[DFT-LDA] TaCr (Pm-3m): elastic stiffness coefficient c44 = 51.10 GPa, Poisson's ratio νH in the Hill approximation = 0.365, vL (polycrystal) = 5.027 km/s, isotropic aggregate VS = 2.316 km/s, Debye characteristic temperature from elastic data = 322.4 K
[HSE06 hybrid DFT] rhombohedral Cu2 Li1 Rh3 S6 (R-3): ΔEf = -0.66 eV per atom
[SOGGA11] orthorhombic Hf1 Ta2 W3 (Cmmm): ΔEf = 0.05 eV per atom
[rVV10] monoclinic Se4 Sn2 Te2 Ti1 (C2/m) (remark: doubtful: it relaxed to a cell whose proportions differ from the given one's by over 8%): ΔEf = -0.47 eV per atom
[WC] orthorhombic C3 Si2 W1 (Imm2), under uniaxial strain of +0.75% in the [001] direction: D(E) averaged from about 0.2 eV below to about 0.2 eV above EF = 0.444 states/eV per atom
[r2SCAN+D3(BJ)] AuPS2 (Pm) (remark: doubtful): hole conductivity effective mass (directional harmonic mean) = 0.818 m₀
[MACE-MPA-0 (machine-learned potential)] orthorhombic Cs1 Na2 O6 Rb1 Ti2 (Amm2), under uniaxial strain of +2.4% in the [100] direction: E(ε) − E(0) = 5.123 meV/atom, uniaxial stress (+ tensile, − compressive) = 4.209 GPa
[PET-OMat-S (machine-learned potential)] orthorhombic As1 Cd1 Sb1 Sr2 (Cmc2_1), +0.5% (010) biaxial strain: volume = 32.3 Å³ per atom
[r2SCAN meta-GGA] monoclinic O5 Pb1 W1 (Cm) (remark: doubtful): hole conductivity effective mass (directional harmonic mean) = 1.878 m₀
[rev-vdW-DF2] triclinic O4 Pb2 Sn1 (P1): volume = 18.1 Å³ per atom
[r2SCAN meta-GGA] trigonal I1 O6 Pt1 Rb1 (P312), using the KPtO6I cell parameters: calculated Eg = 2.58 eV
[r2SCAN meta-GGA] orthorhombic Ga2 P1 Sb1 (Pmc2_1): volume = 24.2 Å³ per atom
[WC] tetragonal Al2 As1 B1 P2 (I-4m2): calculated Eg = 0.66 eV
[PET-OMat-S (machine-learned potential)] tetragonal As2 Cd1 (I4_122): volume = 26.6 Å³ per atom
[MACE-MPA-0 (machine-learned potential)] hexagonal Al3 Ru1 Sc3 Sn2 (P-62m) (remark: without LO-TO splitting): highest optical phonon frequency at Γ = 336 1/cm
[HSE06 hybrid DFT] tetragonal Cd1 Mg2 Se4 Zn1 (P-4m2): calculated minimum direct energy gap = 2.633 eV, hole conductivity effective mass (directional harmonic mean) = 0.444 m₀
[optB86b-vdW] NbW3Mo6 (Amm2) (remark: doubtful: it includes the strain energy of another functional's geometry): ΔEf = -0.05 eV per atom
[DFT (PBEsol)] CaRuCoSi2 (I-4m2): ΔEf = -0.70 eV per atom
[r2SCAN meta-GGA] rhombohedral Ca2 Pt3 Ru1 (R-3m): ΔEf = -0.74 eV per atom
[PET-OMat-S (machine-learned potential)] monoclinic As1 Ga2 Sb5 Sn2 Zn2 (C2): ΔEf = -0.07 eV per atom
[DFT (PBEsol)] tetragonal Fe1 In1 La3 (P4mm): D(E) averaged from about 0.2 eV below to about 0.2 eV above EF = 0.817 states/eV per atom
[SevenNet-0 (machine-learned potential)] monoclinic Ag6 Cu1 In4 Ni1 (Cm): ΔEf = -0.01 eV per atom
[HSE06 hybrid DFT] hexagonal Au1 Ca2 P2 Pd1 (P-6m2) (remark: doubtful: it includes the strain energy of another functional's geometry): ΔEf = -1.05 eV per atom
[evGW0@PBEsol] tetragonal Cs2 Se4 Tl1 V1 (I-42m), under 2 GPa: calculated minimum direct energy gap = 3.282 eV